| Compound | Space group | Case | Functional | Result |
|---|---|---|---|---|
| palladium ditelluride (PdTe2) | No. 164 | +3% equibiaxial strain in (10-10) | PET-OMat-S (machine-learned potential) | E(ε) − E(0) 10.61 meV atom⁻¹; average in-plane stress (tensile positive) 2.193 GPa |
| ordered In0.75Al0.25P | No. 166 | +3% uniaxial strain parallel to [0001] | PET-OMat-S (machine-learned potential) | E(ε) − E(0) 5.096 meV atom⁻¹; uniaxial tensile stress (negative in compression) 2.769 GPa |
| Ag6AsPO8 | R3 | -4.5% biaxial strain in the (10-10) plane, other dimensions held | CHGNet 0.3.0 (machine-learned potential) | E(ε) − E(0) 21.21 meV atom⁻¹; average in-plane stress (tensile positive) -6.080 GPa |
| trititanium aluminide (Ti3Al) | No. 194 | +1.2% equibiaxial strain in (10-10) | DFT-PBEsol | E(ε) − E(0) 3.144 meV atom⁻¹; average in-plane stress (tensile positive) 2.625 GPa |
| TaAsP | No. 13 | +1.6% [010] uniaxial strain, lateral dimensions fixed | r2SCAN-L | E(ε) − E(0) 3.314 meV atom⁻¹; uniaxial tensile stress (negative in compression) 4.007 GPa |
| Sc5Ag4In | No. 123 | +0.75% equibiaxial strain in (001) | SevenNet-l3i5 (machine-learned potential) | E(ε) − E(0) 0.271 meV atom⁻¹; average in-plane stress (tensile positive) 0.300 GPa |
| gold(III) chloride (AuCl3) | No. 14 | -1% uniaxial strain parallel to [100] | r2SCAN+D3(BJ) | E(ε) − E(0) 0.217 meV atom⁻¹; uniaxial tensile stress (negative in compression) -0.160 GPa |
| TaRu2In | Fm-3m | +2.25% shear strain between [110] and [001] | MACE-MPA-0 (machine-learned potential) | E(ε) − E(0) 3.548 meV atom⁻¹; shear stress component 3.138 GPa |